{"compound": "Ni2RuZn", "space_group": "P4/mmm", "method": "r²SCAN", "L* (CIELAB colour)": 86, "color coordinate a*": 0.00, "b* value": 1, "CIELAB chroma C*": 1}
{"compound": "YRu2Al2B", "space_group": "P4/mmm", "method": "r²SCAN", "wavelength of the reflectance dip [nm]": 480, "reflectivity at the dip [%]": 32}
{"compound": "NaAgP2O6", "space_group": "C2/c", "method": "r²SCAN", "ΔE_hull [meV/atom]": 24, "cohesive energy (E_coh) [eV atom⁻¹]": 4.81, "theoretical density [g/cc]": 3.86}
{"compound": "L12 TmIn3", "method": "r²SCAN", "reflectivity (450 nm) [%]": 71, "reflectivity (550 nm) [%]": 75, "reflectivity (633 nm) [%]": 71, "reflectivity (650 nm) [%]": 70}